Calculated properties

Mo2TaLa2TlO12 in P-1, triclinic, temperature: 300 | r²SCAN | largest principal value of the lattice thermal conductivity tensor at 300 K calculated with the r²SCAN functional 1.01 W m⁻¹ K⁻¹ | average LTC at 300 K excluding isotope scattering, from r2SCAN Boltzmann transport calculations 0.79 W m⁻¹ K⁻¹ | proportion of heat-carrying phonon scattering due to four-phonon interactions in an r2SCAN BTE calculation at 300 K 23.1 % | r2SCAN BTE mean free path Λ_50 at 50% thermal conductivity accumulation at 300 K 0.9 nm | κ_L along a at 300 K (BTE, r2SCAN) 1.00 W m⁻¹ K⁻¹ | b-axis κ_l at T = 300 K obtained by solving the BTE with the r²SCAN functional 0.83 W m⁻¹ K⁻¹
Al3AgTl2Si3O12 in Cc, monoclinic, temperature: 300 | r²SCAN | largest principal value of the lattice thermal conductivity tensor at 300 K calculated with the r²SCAN functional 1.15 W m⁻¹ K⁻¹ | average LTC at 300 K excluding isotope scattering, from r2SCAN Boltzmann transport calculations 1.09 W m⁻¹ K⁻¹ | proportion of heat-carrying phonon scattering due to four-phonon interactions in an r2SCAN BTE calculation at 300 K 22.2 % | r2SCAN BTE mean free path Λ_50 at 50% thermal conductivity accumulation at 300 K 2.2 nm | κ_L along a at 300 K (BTE, r2SCAN) 1.02 W m⁻¹ K⁻¹ | b-axis κ_l at T = 300 K obtained by solving the BTE with the r²SCAN functional 1.09 W m⁻¹ K⁻¹
Hf2Ba2Ge3O12 in P212121, orthorhombic, temperature: 300 | r²SCAN | largest principal value of the lattice thermal conductivity tensor at 300 K calculated with the r²SCAN functional 0.98 W m⁻¹ K⁻¹ | average LTC at 300 K excluding isotope scattering, from r2SCAN Boltzmann transport calculations 0.98 W m⁻¹ K⁻¹ | proportion of heat-carrying phonon scattering due to four-phonon interactions in an r2SCAN BTE calculation at 300 K 11.8 % | r2SCAN BTE mean free path Λ_50 at 50% thermal conductivity accumulation at 300 K 15.7 nm | κ_L along a at 300 K (BTE, r2SCAN) 0.96 W m⁻¹ K⁻¹ | b-axis κ_l at T = 300 K obtained by solving the BTE with the r²SCAN functional 0.98 W m⁻¹ K⁻¹
δ-LaB3O6 | r²SCAN | largest principal value of the lattice thermal conductivity tensor at 300 K calculated with the r²SCAN functional 5.99 W m⁻¹ K⁻¹
NbAlBa4O8 in Cmmm, orthorhombic | r²SCAN | largest principal value of the lattice thermal conductivity tensor at 300 K calculated with the r²SCAN functional 5.91 W m⁻¹ K⁻¹